Calculated properties

compound	space group	method	formation energy [eV/atom]
Ca8Mg	I4/mmm	r2SCAN	0.0
rhombohedral Sb$_{2}$TeSe$_{2}$	R3m, no. 160	r2SCAN+rVV10	-0.2
cubic Sr$_{4}$Te$_{3}$	Pm-3m, no. 221	r2SCAN	-1.7
PbBe2GeSb4	No. 82	r2SCAN	0.0